Calculated properties

At the r²SCAN+rVV10 level, RbLaSnSe3 (space group P21/m) shows a nearest neighbours (Sn–Se) of 2.64 Å, a nearest neighbours (La–Se) of 2.96 Å and a nearest neighbours (Rb–Se) of 3.44 Å.
At the DFT (r2SCAN) level, AcBeAlO$_4$ (space group I$\bar{4}$) shows a nearest neighbours (Be–O) of 1.63 Å, a nearest neighbours (Al–O) of 1.75 Å and a nearest neighbours (Ac–O) of 2.50 Å.
According to DFT (r2SCAN), Ti2VRu3 (space group P4/mmm) has a nearest neighbours (V–Ru) of 2.62 Å and a nearest neighbours (Ti–Ru) of 2.64 Å.
According to DFT (r2SCAN), Ti$_8$Mo$_2$Mn (space group C2/m) has a nearest neighbours (Ti–Mo) of 2.62 Å and a nearest neighbours (Ti–Mn) of 2.68 Å.
According to r²SCAN+rVV10, C$_9$H$_{11}$NO$_4$S (space group P2$_1$) has a nearest neighbours (H–N) of 1.02 Å, a nearest neighbours (C–H) of 1.08 Å, a nearest neighbours (C–O) of 1.21 Å, a nearest neighbours (C–C) of 1.39 Å and a nearest neighbours (O–S) of 1.44 Å.
According to r²SCAN+rVV10, C26H24CdF2N8O10 (space group P-1) has a nearest neighbours (Cd–O) of 2.27 Å.
At the DFT (r2SCAN) level, Mg3Pt2Ga (space group Ibam) shows a nearest neighbours (Pt–Ga) of 2.53 Å and a nearest neighbours (Mg–Pt) of 2.68 Å.
At the DFT (r2SCAN) level, BaNiIrZn (space group R3m) shows a nearest neighbours (Ni–Ir) of 2.48 Å, a nearest neighbours (Ir–Zn) of 2.50 Å and a nearest neighbours (Ba–Ni) of 3.05 Å.